- Sr-doped polar orthorhombic ZrO2 (Pca2₁) with Sr on 6.25% of cation sites and charge-compensating vacancies on 3.12% of O sites, fully relaxed, one Zr30Sr2O62 SQS, uniform shift-across (SA) switching path through Pbcm, O passing through the cation planes: PBEsol (remark: not checked against measurements) energy barrier to polarisation reversal, ΔEb 120.2 meV per formula unit, energy of the switched state referenced to the as-built state, dopants staying on the same sites 0.1 meV per formula unit, spontaneous polarization Ps (half the switched charge along c) 62.5 μC/cm²
- Y-doped polar orthorhombic Hf0.5Zr0.5O2 (Pca2₁) with Y on 6.25% of cation sites and charge-compensating vacancies on 1.56% of O sites, (001) thin film, in-plane biaxial strain +2%, one Hf15Zr15Y2O63 quasirandom supercell, homogeneous ferroelectric switching along the Pbcm path in which O²⁻ penetrates the cation planes: HSE06 on r2SCAN+rVV10 geometries (remark: not checked against measurements) energy barrier to polarisation reversal, ΔEb 188.9 meV per formula unit
- wurtzite GaN doped with 4.17% Nd on the cation sites, fully relaxed, one Ga46Nd2N48 SQS, lowest unconstrained polarization switching pathway found for 48 f.u.: HSE06 on r2SCAN+rVV10 geometries (remark: not checked against measurements) energy barrier to polarisation reversal, ΔEb 100.0 meV per formula unit
- polar orthorhombic (Pca21) HfO2 with Ti on 18.8% of the cation sites, stress-free, one quasi-random Hf26Ti6O64 cell, uniform polarization reversal through the tetragonal structure: LDA (remark: not checked against measurements; the tetragonal structure is distorted) energy barrier to polarisation reversal, ΔEb 68.2 meV per formula unit, energy of the switched state referenced to the as-built state, dopants staying on the same sites -1.3 meV per formula unit, spontaneous polarization Ps (half the switched charge along c) 59.0 μC/cm²
- wurtzite AlN doped with 8.33% Gd on the cation sites, film orientation (0001), biaxial strain 0%, one Al44Gd4N48 SQS, switching path: uniform, via layered hexagonal: r2SCAN+rVV10 (remark: not checked against measurements) energy barrier to polarisation reversal, ΔEb 424.7 meV per formula unit, energy of the switched state referenced to the as-built state, dopants staying on the same sites 0.8 meV per formula unit
- Y-doped polar orthorhombic ZrO2 (Pca2₁) with Y on 6.25% of cation sites and charge-compensating vacancies on 1.56% of O sites, fully relaxed, one Zr30Y2O63 SQS, uniform shift-across (SA) switching path through Pbcm, O passing through the cation planes: r2SCAN+rVV10 (remark: not checked against measurements) energy barrier to polarisation reversal, ΔEb 132.9 meV per formula unit, energy of the switched state referenced to the as-built state, dopants staying on the same sites 2.5 meV per formula unit, spontaneous polarization Ps (half the switched charge along c) 66.6 μC/cm²
- Ba-doped polar orthorhombic ZrO2 (Pca2₁) with Ba on 3.12% of cation sites and charge-compensating vacancies on 1.56% of O sites, (111) epitaxial film, 0% biaxial strain, alloy modeled by one Zr31BaO63 SQS, polarization reversal of 32 formula units along the lowest path found without constraints: HSE06 on r2SCAN+rVV10 geometries (remark: not checked against measurements) energy barrier to polarisation reversal, ΔEb 49.9 meV per formula unit
- polar orthorhombic (space group No. 29, Pca2_1) ZrO2 containing Ta on 12.5% of cation sites and compensating cation-site vacancies on 3.12% of cation sites, stress-free, one SQS (Zr27Ta4O64), homogeneous switching, polar layers become spacers and spacers become polar: r2SCAN+rVV10 (remark: not checked against measurements) energy barrier to polarisation reversal, ΔEb 43.8 meV per formula unit, energy of the switched state referenced to the as-built state, dopants staying on the same sites 4.1 meV per formula unit, spontaneous polarization Ps (half the switched charge along c) 53.4 μC/cm²
- Ge-substituted wurtzite Al0.67Sc0.33N (cation-site fraction 12.5%) with compensating cation vacancies (cation-site fraction 4.17%), fully relaxed, one Al24Sc16Ge6N48 SQS, lowest unconstrained polarization switching pathway found for 48 f.u.: r²SCAN (remark: not checked against measurements) energy barrier to polarisation reversal, ΔEb 49.7 meV per formula unit
- Pca2₁ ZrO2 with 3.12% La on cation sites and 1.56% F on anion sites, fully relaxed, one Zr31LaO63F SQS, lowest unconstrained polarization switching pathway found for 32 f.u.: r2SCAN+rVV10 (remark: not checked against measurements; its saddle is one of uniform reversal) energy barrier to polarisation reversal, ΔEb 37.4 meV per formula unit
- polar orthorhombic (Pca21) ZrO2, (001)-oriented film under +3% epitaxial (biaxial) strain, coherent switching by the shift-across (SA) path through Pbcm: PBEsol (remark: not checked against measurements) energy barrier to polarisation reversal, ΔEb 145.4 meV per formula unit, spontaneous polarization Ps (half the switched charge along c) 72.3 μC/cm²
- Pca2₁ Hf0.5Zr0.5O2 with 3.12% Te on the cation sites, fully relaxed, one Zr16Hf15TeO64 SQS, lowest unconstrained polarization switching pathway found for 32 f.u.: r2SCAN+rVV10 (remark: not checked against measurements) energy barrier to polarisation reversal, ΔEb 58.1 meV per formula unit
- charge-compensated Y/Ga co-doped polar orthorhombic Hf0.5Zr0.5O2 (Pca2_1) with Y on 3.12% and Ga on 3.12% of cation sites and vacancies on 1.56% of O sites, fully relaxed, one Hf15Zr15YGaO63 SQS, lowest unconstrained polarization switching pathway found for 32 f.u.: HSE06 on r2SCAN+rVV10 geometries (remark: not checked against measurements) energy barrier to polarisation reversal, ΔEb 31.9 meV per formula unit
- wurtzite Al0.75Sc0.25N with oxygen substituted on 6.25% of anion sites and a compensating cation-vacancy concentration of 2.08% of cation sites, zero stress, single Al35Sc12N45O3 SQS, homogeneous polarization switching via the nonpolar h-BN-like phase: PBEsol (remark: not checked against measurements) energy barrier to polarisation reversal, ΔEb 92.5 meV per formula unit, energy of the switched state referenced to the as-built state, dopants staying on the same sites 9.2 meV per formula unit
- Zn and Si co-doped wurtzite AlN (8.33% and 8.33% of cation sites, respectively), zero stress, single Al40Zn4Si4N48 SQS, homogeneous polarization switching via the nonpolar h-BN-like phase: LDA (remark: not checked against measurements) energy barrier to polarisation reversal, ΔEb 222.2 meV per formula unit, energy of the switched state referenced to the as-built state, dopants staying on the same sites 0.6 meV per formula unit, spontaneous polarization Ps (half the switched charge along c) 137.7 μC/cm²
- polar orthorhombic (Pca21) HfO2, (001) film at -3% biaxial strain, uniform polarization reversal through the tetragonal structure: LDA (remark: not checked against measurements) energy barrier to polarisation reversal, ΔEb 81.2 meV per formula unit, spontaneous polarization Ps (half the switched charge along c) 65.1 μC/cm²
- polar orthorhombic (Pca21) Hf0.5Zr0.5O2 with Gd on 6.25% of the cation sites, Si on 3.12% of the cation sites and compensating vacancies on 1.56% of the O sites, stress-free, one quasi-random Zr15Hf14Gd2SiO63 cell, uniform polarization reversal with oxygen crossing the cation planes, through Pbcm: r2SCAN+rVV10 (remark: not checked against measurements) energy barrier to polarisation reversal, ΔEb 135.6 meV per formula unit, energy of the switched state referenced to the as-built state, dopants staying on the same sites 14.0 meV per formula unit, spontaneous polarization Ps (half the switched charge along c) 71.2 μC/cm²
- wurtzite AlN doped with 16.7% Lu on the cation sites, (0001) epitaxial film, 0% biaxial strain, alloy modeled by one Al40Lu8N48 SQS, polarization reversal of 48 formula units along the lowest path found without constraints: r2SCAN+rVV10 (remark: not checked against measurements) energy barrier to polarisation reversal, ΔEb 77.0 meV per formula unit
- Pca2₁ Hf0.5Zr0.5O2 with 6.25% Ce on the cation sites, biaxially strained (-1%) (001) film, single Hf15Zr15Ce2O64 SQS, coherent polarization reversal through the tetragonal structure: PBEsol (remark: not checked against measurements) energy barrier to polarisation reversal, ΔEb 47.4 meV per formula unit, energy of the switched state referenced to the as-built state, dopants staying on the same sites 2.7 meV per formula unit, spontaneous polarization Ps (half the switched charge along c) 54.5 μC/cm²
- wurtzite AlN with Sc on 25% of the cation sites, (0001) film at -2% biaxial strain, one quasi-random Al36Sc12N48 cell, uniform polarization reversal through the layered hexagonal structure: LDA (remark: not checked against measurements) energy barrier to polarisation reversal, ΔEb 394.9 meV per formula unit, energy of the switched state referenced to the as-built state, dopants staying on the same sites 3.6 meV per formula unit
- Dy-doped polar orthorhombic ZrO2 (Pca2₁) with Dy on 6.25% of cation sites and charge-compensating vacancies on 1.56% of O sites, cell relaxed to zero stress, single Zr30Dy2O63 SQS, all units switched together via the tetragonal structure: r²SCAN (remark: not checked against measurements) energy barrier to polarisation reversal, ΔEb 31.5 meV per formula unit, energy of the switched state referenced to the as-built state, dopants staying on the same sites 15.3 meV per formula unit, spontaneous polarization Ps (half the switched charge along c) 46.2 μC/cm²
- Mg-doped polar orthorhombic Hf0.5Zr0.5O2 (Pca2₁) with Mg on 3.12% of cation sites and charge-compensating vacancies on 1.56% of O sites, (001) epitaxial film, +2% biaxial strain, alloy modeled by one Zr16Hf15MgO63 SQS, polarization reversal of 32 formula units along the lowest path found without constraints: PBEsol (remark: not checked against measurements; the path passes a structure below both polar states; its saddle is one of uniform reversal) energy barrier to polarisation reversal, ΔEb 15.3 meV per formula unit
- wurtzite ZnO doped with 33.3% Mg on the cation sites, (0001) epitaxial film, -1% biaxial strain, alloy modeled by one Zn32Mg16O48 SQS, polarization reversal of 48 formula units along the lowest path found without constraints: r²SCAN (remark: not checked against measurements) energy barrier to polarisation reversal, ΔEb 59.3 meV per formula unit
- wurtzite ZnO with Cd on 4.17% of the cation sites, stress-free, one quasi-random Zn46Cd2O48 cell, uniform polarization reversal through the layered hexagonal structure: r2SCAN+rVV10 (remark: not checked against measurements) energy barrier to polarisation reversal, ΔEb 106.9 meV per formula unit, energy of the switched state referenced to the as-built state, dopants staying on the same sites 0.0 meV per formula unit, spontaneous polarization Ps (half the switched charge along c) 84.5 μC/cm²
- wurtzite Al0.83Sc0.17N doped with 33.3% Ga on the cation sites, zero stress, single Al24Ga16Sc8N48 SQS, homogeneous polarization switching via the nonpolar h-BN-like phase: PBEsol (remark: not checked against measurements) energy barrier to polarisation reversal, ΔEb 216.1 meV per formula unit, energy of the switched state referenced to the as-built state, dopants staying on the same sites 1.6 meV per formula unit
- wurtzite Al0.67Sc0.33N with oxygen substituted on 12.5% of anion sites and a compensating cation-vacancy concentration of 4.17% of cation sites, fully relaxed, one Al30Sc16N42O6 SQS, lowest unconstrained polarization switching pathway found for 48 f.u.: r²SCAN (remark: not checked against measurements) energy barrier to polarisation reversal, ΔEb 64.7 meV per formula unit
- polar Pca2₁ ZrO2 with cation-site fractions of 12.5% Sc and 12.5% Ta, cell relaxed to zero stress, single Zr24Sc4Ta4O64 SQS, all units switched together via the tetragonal structure: PBEsol (remark: not checked against measurements) energy barrier to polarisation reversal, ΔEb 51.0 meV per formula unit, energy of the switched state referenced to the as-built state, dopants staying on the same sites -0.3 meV per formula unit, spontaneous polarization Ps (half the switched charge along c) 54.9 μC/cm²
- Ba-doped polar orthorhombic HfO2 (Pca2₁) with Ba on 3.12% of cation sites and charge-compensating vacancies on 1.56% of O sites, (001) epitaxial film, +2% biaxial strain, alloy modeled by one Hf31BaO63 SQS, polarization reversal of 32 formula units along the lowest path found without constraints: r2SCAN+rVV10 (remark: not checked against measurements; the path passes a structure below both polar states; its saddle is one of uniform reversal) energy barrier to polarisation reversal, ΔEb 23.4 meV per formula unit
- wurtzite ZnO with Li on 8.33% of the cation sites and In on 8.33% of the cation sites, stress-free, one quasi-random Zn40Li4In4O48 cell, lowest unconstrained path found for polarization reversal in 48 formula units: r²SCAN (remark: not checked against measurements) energy barrier to polarisation reversal, ΔEb 48.2 meV per formula unit
- wurtzite AlN doped with 16.7% Y on the cation sites, (0001) epitaxial film, +2% biaxial strain, alloy modeled by one Al40Y8N48 SQS, polarization reversal of 48 formula units along the lowest path found without constraints: r²SCAN (remark: not checked against measurements) energy barrier to polarisation reversal, ΔEb 56.7 meV per formula unit
- Pca2₁ ZrO2 with 12.5% Sn on the cation sites, fully relaxed, one Zr28Sn4O64 SQS, lowest unconstrained polarization switching pathway found for 32 f.u.: LDA (remark: not checked against measurements; the saddle is unconfirmed) energy barrier to polarisation reversal, ΔEb 26.9 meV per formula unit
- wurtzite ZnO doped with 50% Ca on the cation sites, fully relaxed, one Zn24Ca24O48 SQS, lowest unconstrained polarization switching pathway found for 48 f.u.: LDA (remark: not checked against measurements) energy barrier to polarisation reversal, ΔEb 12.1 meV per formula unit